DFT results

Hf2Si2O5N2 (amorphous), reaction Si-O + H2O → Si-OH + H-O of one molecule with one Si-O bond, single site chosen for a low-energy TS and product: bond length 1.62 Å, Si under attack bound to 3 O and 1 N, departing O bound to 2 Si with a bond angle of 132°
functional: transition-state theory on r2SCAN+rVV10
remark: not checked against measurements; a learned potential made the glass; other bonds change too; the search is unsure in glasses with a metal; rough, as the saddle's unstable mode wasn't resolved; includes a lasting rearrangement of the glass; no tunnelling or back reaction
lg r at 400 °C (reaction frequency r per bond in s⁻¹, gas uptake equilibrated at 1 bar): 0.3
lg r at 900 °C (reaction frequency r per bond in s⁻¹, gas uptake equilibrated at 1 bar): 3.6